[r2SCAN] PtSi (011) surface in Pnma, No. 62, MnP-type structure (b < a < c), 15.4 Å slab relaxed in a 1×1 cell, cleaved between atomic planes 1.03 Å apart, Si-terminated on both sides, Si atom 1.84 Å below the outermost atom (remark: in r2SCAN the structure is unstable, or nearly so, even before it's strained): z − z_bulk (z along the outward surface normal) = 0.13 Å, in-plane shift Δr_∥ from the bulk lattice site = 0.15 Å, Bader effective charge Q = 1.19 e, closest Si-Pt contact = 2.42 Å
[r2SCAN] Y in P63/mmc, (01-12) surface, 17.0 Å slab, relaxed in the 1×1 cell, cut between atomic planes 1.42 Å apart, for the outermost Y atom (remark: a lower, probably false magnetic state was set aside): z − z_bulk (z along the outward surface normal) = -0.18 Å, in-plane shift Δr_∥ from the bulk lattice site = 0.29 Å, nearest-neighbor Y-Y distance = 3.437 Å
[r2SCAN] Ir (210) surface in Fm-3m, No. 225, bulk cleaved between atomic layers separated by 0.86 Å, 15.5 Å slab, 1×1 in-plane cell, outermost Ir after relaxation: z − z_bulk (z along the outward surface normal) = -0.17 Å, in-plane shift Δr_∥ from the bulk lattice site = 0.00 Å, Bader effective charge Q = -0.06 e, nearest-neighbor Ir-Ir distance = 2.582 Å
[PBEsol] Pt in Fm-3m, No. 225, kink in the A-type step on the (111) surface, non-reconstructed (659) vicinal slab, 9.7 Å kink separation, 9.1 Å terrace width, mean for 7-coordinate platinum atoms counting bonds up to 3.32 Å: outward relaxation perpendicular to the vicinal surface relative to the bulk-terminated position = -0.20 Å, average relative bond-length change Δd/d_bulk = -2.6 %, ε_d − E_F (occupied states only) = -2.65 eV
[r2SCAN] TaSi2 (0001) surface in P6_222, No. 180, C40 structure, Ta atom 0.17 Å beneath the top atom of a 19.7 Å slab, relaxed with 1×1 periodicity, cut through a 2.19 Å interplanar gap, Ta and Si exposed on each face: z − z_bulk (z along the outward surface normal) = -0.09 Å, in-plane shift Δr_∥ from the bulk lattice site = 0.00 Å, Bader effective charge Q = 0.83 e, closest Ta-Si contact = 2.518 Å
[PBEsol] Rh in Fm-3m, No. 225, step running along the [1-10] direction on the (110) facet, unreconstructed monolayer-high step modeled by a (7 7 -1) vicinal slab with 13.2 Å terraces, at the Rh site having 9 neighbors within a radius of 3.20 Å: outward relaxation perpendicular to the vicinal surface relative to the bulk-terminated position = -0.05 Å, average relative bond-length change Δd/d_bulk = -1.2 %, ε_d − E_F (occupied states only) = -2.67 eV
[r2SCAN] C in Fd-3m, (311) surface, 18.2 Å slab, relaxed in the 1×1 cell, cut between atomic planes 0.80 Å apart, for the outermost C atom: z − z_bulk (z along the outward surface normal) = -0.11 Å, in-plane shift Δr_∥ from the bulk lattice site = 0.11 Å, Bader effective charge Q = 0.00 e, nearest-neighbor C-C distance = 1.341 Å
[r2SCAN] Zn in P63/mmc, (11-20) surface, 15.7 Å slab, relaxed in the 1×1 cell, cut between atomic planes 1.30 Å apart, on one of the slab's two faces, for the Zn atom 0.91 Å below the outermost atom (remark: may depend on the slab's thickness): outward displacement relative to the bulk-terminated position, lower of 2 distinct values = 0.15 Å, outward shift from the ideal bulk position, largest of its 2 distinct values = 0.16 Å, Δr_∥ from the bulk site, lowest of 2 distinct values = 0.46 Å, in-plane shift from the bulk-terminated position, upper of its 2 distinct values = 0.50 Å, Bader effective charge Q = -0.01 e, nearest-neighbor Zn-Zn distance = 2.474 Å
[r2SCAN] TaN (111) surface in Fm-3m, No. 225, top N atom on the N termination, 17.8 Å thick (1×1) slab with opposite Ta and N terminations, cut between layers 1.27 Å apart and relaxed (remark: in r2SCAN the structure is unstable, or nearly so, even before it's strained; may depend on the slab's thickness; the slab may have begun to change phase, so it may depend on the thickness; the clean faces are a reconstruction, which may need heat to form; the slab has begun to turn into another phase): z − z_bulk (z along the outward surface normal) = 0.04 Å, in-plane shift Δr_∥ from the bulk lattice site = 1.78 Å, Bader effective charge Q = -1.48 e, closest N-Ta contact = 1.981 Å
[PBEsol] Ta in Im-3m, No. 229, kink in the [001]-oriented step on the (110) surface, kinked (14 7 -1) surface without reconstruction, kink separation 11.5 Å, terraces of width 7.0 Å, 7-coordinate tantalum atom counting bonds up to 3.41 Å: outward relaxation perpendicular to the vicinal surface relative to the bulk-terminated position = -0.30 Å, average relative bond-length change Δd/d_bulk = -4.8 %, ε_d − E_F (occupied states only) = -1.53 eV